According to PBEsol on HSE06 geometries, the Al_Ga-Mn_Ga associate in GaN (charge 0, spin 2, about Cs symmetry, nucleus: N with 1 Al at 1.87 Å, 2 Ga at 1.94 Å and 1 Mn at 2.02 Å, 2.02 Å from the atom with the most spin) has a ¹⁴N isotropic hyperfine coupling constant of 2.21 MHz, a ¹⁴N dipolar HFCC A_dip (A∥ = A_iso + 2A_dip) of 0.69 MHz, a ¹⁴N NQCC of -1.29 MHz and a net spin within the atom's Voronoi cell of 0.090 electrons.

At the r²SCAN on HSE06 geometries level, a Si_B center in c-BN (charge 0, spin 1/2, about C3v symmetry, nucleus: N with 4 B at 1.55 to 1.57 Å, 3.94 Å from the atom with the most spin, mean of 3 alike) (remark: this charge is never the stable one; the cell is far too small for this state; in a test radical the isotropic part was over 25% off the all-electron value) shows a ¹⁴N isotropic hyperfine coupling constant of 16.0 MHz and a ¹⁴N dipolar HFCC A_dip (A∥ = A_iso + 2A_dip) of 0.01 MHz.

According to r²SCAN on HSE06 geometries, Ag on Zn's site next to N on O's site in wurtzite ZnO [P63mc] (charge +1, spin 1/2, about Cs symmetry, nucleus: N with 1 O at 1.27 Å, 1 Zn at 1.99 Å and 1 Ag at 2.12 Å, part of the defect and with the most spin) (remark: this charge is never the stable one; the ground state is unsure; in a test radical the isotropic part was over 25% off the all-electron value) has a ¹⁴N isotropic hyperfine coupling constant of 52.3 MHz and a ¹⁴N dipolar HFCC A_dip (A∥ = A_iso + 2A_dip) of 34.3 MHz.

At the DD-PBE0 on HSE06 geometries level, S on N's site next to Ti on Al's site in wurtzite AlN [P63mc] (charge 0, spin 1, about C3v symmetry, nucleus: N with 3 Al at 1.84 to 1.86 Å and 1 Ti at 2.04 Å, 2.04 Å from the atom with the most spin, mean of 3 alike) shows a ¹⁴N isotropic hyperfine coupling constant of -1.77 MHz, a ¹⁴N dipolar HFCC A_dip (A∥ = A_iso + 2A_dip) of 0.84 MHz, a ¹⁴N NQCC of -0.89 MHz and a net spin within the atom's Voronoi cell of 0.040 electrons.

According to PBEsol on HSE06 geometries, Hf on Si's site next to a vacancy of N in beta-Si3N4 [P63/m] (charge 0, spin 1/2, on the N site with 3 Si at a mean 1.73 Å, about Cs symmetry, nucleus: N with 3 Si at 1.75 to 1.79 Å and 1 Hf at 2.74 Å, 2.74 Å from the atom with the most spin) has a ¹⁴N isotropic hyperfine coupling constant of 30.3 MHz, a ¹⁴N dipolar HFCC A_dip (A∥ = A_iso + 2A_dip) of 2.70 MHz, a ¹⁴N NQCC of -1.75 MHz and a net spin within the atom's Voronoi cell of 0.067 electrons.

According to DD-PBE0 on HSE06 geometries, N on P's site next to a vacancy of P in zinc-blende GaP [F-43m] (charge 0, spin 1/2, about C1 symmetry, nucleus: N with 4 Ga at 2.03 to 2.06 Å, part of the defect, 2.06 Å from the atom with the most spin) (remark: this charge is never the stable one) has a ¹⁴N isotropic hyperfine coupling constant of 37.5 MHz, a ¹⁴N dipolar HFCC A_dip (A∥ = A_iso + 2A_dip) of 3.04 MHz, a ¹⁴N NQCC of -0.41 MHz and a net spin within the atom's Voronoi cell of 0.076 electrons.

At the HSE06 level, Co on Si's site in Si2N2O [Cmc21] (charge -1, spin 2, about C1 symmetry, nucleus: N with 2 Si at 1.68 Å and 1 Co at 1.88 Å, 1.88 Å from the atom with the most spin) shows a ¹⁴N isotropic hyperfine coupling constant of 7.52 MHz, a ¹⁴N dipolar HFCC A_dip (A∥ = A_iso + 2A_dip) of -1.47 MHz, a ¹⁴N NQCC of -0.93 MHz, a quadrupole asymmetry parameter of 0.61, a net spin within the atom's Voronoi cell of 0.199 electrons and a spin-up minus spin-down s occupation in the atom's PAW sphere of 0.012 electrons.

According to r²SCAN on HSE06 geometries, the N_O-Y_Hf associate in HfZrO4 [Pc] (polar orthorhombic phase, Hf and Zr in alternate (001) planes, charge +3, spin 1/2, on the O site with 2 Hf and 1 Zr at a mean 2.11 Å, about C1 symmetry, nucleus: N with 2 O at 1.33 to 1.35 Å, 2 Zr at 2.26 to 2.74 Å and 1 Y at 2.34 Å, part of the defect and with the most spin) (remark: in a test radical the isotropic part was over 25% off the all-electron value) has a ¹⁴N isotropic hyperfine coupling constant of 41.2 MHz and a ¹⁴N dipolar HFCC A_dip (A∥ = A_iso + 2A_dip) of 33.6 MHz.